{"formula": "O-Ru(dmpd)*-decorated amorphous HfO2 (6.7 OH per nm²), made by O-H* + Ru(dmpd)2 → O-Ru(dmpd)* + Hdmpd", "case": "reaction Ru(dmpd)* + H2 → RuH* + Hdmpd, A = 1.19 nm² per cell", "xc": "HSE06-D3(BJ)//r2SCAN+rVV10", "remark": "not checked against measurements; one patch of a glass that a learned potential made; the precursor's own reaction is doubtful; the reference surface relaxed to a lower form", "ΔE‡ relative to the separated reactants [eV]": 0.02, "reaction energy from the separated reactants to the adsorbed products [eV]": -0.19}